{"compound": "BiCu3O2(SeO3)2Cl francisite", "method": "r²SCAN+rVV10", "bulk over shear modulus": 2.37, "longitudinal sound speed [km/s]": 4.32, "transverse sound speed [km/s]": 2.25, "mean sound speed [km/s]": 2.51, "Debye temperature [K]": 307, "minimum lattice thermal conductivity [W/(m K)]": 0.82}
{"compound": "Na2LiBe2H7", "space_group": "P-42_1m", "method": "DFT (r2SCAN)", "bulk over shear modulus": 1.53, "longitudinal sound speed [km/s]": 6.97, "transverse sound speed [km/s]": 4.12, "mean sound speed [km/s]": 4.56, "Debye temperature [K]": 628, "minimum lattice thermal conductivity [W/(m K)]": 1.8}